DFT-PBEsol gives Hf<sub>3</sub>ZrSe<sub>4</sub>H<sub>8</sub> (space group R3m, No. 160) a θ<sub>D</sub>^el of 434.6 K.